{"formula": "Sb2 Se2 Te1", "case": "two-dimensional structure, +1.5% biaxial strain in its plane", "xc": "HSE06@PBE", "ionization energy [eV]": 5.82}
{"formula": "MoSe2 (molybdenum diselenide)", "case": "two-dimensional structure", "xc": "SCAN", "ionization energy [eV]": 5.56}
{"formula": "CdZnI4", "case": "sheet", "xc": "PBEsol+D3(BJ)", "ionization energy [eV]": 5.92}
{"formula": "GaS", "case": "sheet, +3% biaxial strain in its plane", "xc": "DFT-PBE", "ionization energy [eV]": 6.04}
{"formula": "CdPb5O6 (cadmium lead oxide)", "case": "two-dimensional structure, +1% uniaxial strain in its plane, at right angles to a shortest lattice vector", "xc": "PW91", "remark": "doubtful", "ionization energy [eV]": 4.61}
{"formula": "Pt1 S3 Se3 Zr2", "case": "two-dimensional structure", "xc": "DFT-r2SCAN", "ionization energy [eV]": 5.99}
{"formula": "GeS (germanium monosulfide)", "case": "two-dimensional structure, +1.6% uniaxial strain in its plane, at right angles to a shortest lattice vector", "xc": "DFT-PBE", "ionization energy [eV]": 4.56}
{"formula": "Mo2 S3 Se1", "case": "two-dimensional structure, -1.2% uniaxial strain along a shortest lattice vector", "xc": "DFT-PBE", "remark": "doubtful", "ionization energy [eV]": 5.54}
{"formula": "SnSe2", "case": "sheet", "xc": "DFT-r2SCAN", "ionization energy [eV]": 6.38}
{"formula": "CdMgCl4 (cadmium magnesium chloride)", "case": "two-dimensional structure", "xc": "RPBE", "ionization energy [eV]": 8.07}
{"formula": "InSe (indium monoselenide)", "case": "two-dimensional structure", "xc": "HSE06@PBE", "ionization energy [eV]": 6.38}
{"formula": "ZrSnS4", "case": "sheet", "xc": "DFT-r2SCAN", "ionization energy [eV]": 6.92}
{"formula": "BiInSe2Te", "case": "sheet", "xc": "PBE0@PBE", "remark": "doubtful", "ionization energy [eV]": 6.39}
{"formula": "S3 Sb4 Se1 Te2", "case": "two-dimensional structure, +4% uniaxial strain along a shortest lattice vector, other dimensions held", "xc": "DFT-HSE06", "remark": "doubtful", "ionization energy [eV]": 5.65}
{"formula": "In3Al2GaSe6 (indium aluminum gallium selenide)", "case": "two-dimensional structure, +0.75% biaxial strain in its plane", "xc": "PBEsol+D3(BJ)", "remark": "doubtful", "ionization energy [eV]": 5.99}
{"formula": "Br3 Cl1 Mg2", "case": "two-dimensional structure", "xc": "DFT-PBE", "ionization energy [eV]": 7.40}
{"formula": "Hf3S4Se2", "case": "sheet", "xc": "PBE0@PBE", "ionization energy [eV]": 6.81}
{"formula": "HfPtS2Se2", "case": "sheet", "xc": "DFT-r2SCAN", "remark": "doubtful", "ionization energy [eV]": 6.04}
{"formula": "ZnBi2Te4", "case": "sheet, +1.2% biaxial strain in its plane", "xc": "revPBE", "ionization energy [eV]": 5.13}
{"formula": "BiI3 (bismuth triiodide)", "case": "two-dimensional structure", "xc": "DFT-PBE", "ionization energy [eV]": 6.60}
{"formula": "TiSn3S7Se", "case": "sheet", "xc": "DFT-PBE", "ionization energy [eV]": 6.47}
{"formula": "Ge1 Pb3 Se4", "case": "two-dimensional structure", "xc": "DFT-PBE", "remark": "doubtful", "ionization energy [eV]": 3.78}
{"formula": "HgSnBr6 (mercury tin bromide)", "case": "two-dimensional structure", "xc": "PBE+D3(BJ)", "ionization energy [eV]": 6.73}
{"formula": "Pt2 S1 Se3", "case": "two-dimensional structure, +1% biaxial strain in its plane", "xc": "DFT-PBEsol", "remark": "doubtful", "ionization energy [eV]": 5.63}
{"formula": "In2GaBi3S9", "case": "sheet", "xc": "DFT-r2SCAN", "remark": "doubtful", "ionization energy [eV]": 6.43}
{"formula": "MoTe2 (molybdenum ditelluride)", "case": "two-dimensional structure, +3% uniaxial strain in its plane, at right angles to a shortest lattice vector", "xc": "HSE06@PBE", "ionization energy [eV]": 4.97}
{"formula": "In3GaTe4", "case": "sheet, +3% biaxial strain in its plane", "xc": "DFT-PBE", "ionization energy [eV]": 5.31}
{"formula": "Ge2 In1 S5 Sb1", "case": "two-dimensional structure, +3.6% biaxial strain in its plane", "xc": "DFT-PBE", "remark": "doubtful", "ionization energy [eV]": 5.83}
{"formula": "Hf1 I2 Te2", "case": "two-dimensional structure", "xc": "BLYP", "ionization energy [eV]": 5.08}
{"formula": "Hf2Ti2S4TeSe3", "case": "sheet, +1.5% uniaxial strain along a shortest lattice vector", "xc": "DFT (LDA)", "remark": "doubtful", "ionization energy [eV]": 5.65}
{"formula": "YOBr (yttrium oxybromide)", "case": "two-dimensional structure", "xc": "DFT (LDA)", "ionization energy [eV]": 7.62}
{"formula": "InSb3Se3Te3", "case": "sheet, on the lattice of BiSb3Se3Te3", "xc": "DFT-PBEsol", "remark": "doubtful", "ionization energy [eV]": 5.37}